Calculated properties

| crystal | space group | system | theory | remark | result |
|---|---|---|---|---|---|
| SrGaAlSe4(100) | P4/nbm | 11.5 Å thick film | LDA | - | electron affinity 4.21 eV |
| SrAu3Zn2 | P6/mmm | - | PET-OMAD-S (machine-learned potential) | - | elastic stiffness constant C44 36.70 GPa; VRH Poisson's ratio 0.354 |
| ordered In2Si0.25Ge0.75O | C2 | - | optB88-vdW | doubtful: the average over energy may be far from the value at the Fermi level itself, and can even change the other way | density of states N(E) averaged over approximately EF ± 0.4 eV 0.148 states/eV per atom |
| RbNaSe(100) | P4/nmm | 12.0 Å thick film | HSE06 | - | electron affinity 1.79 eV |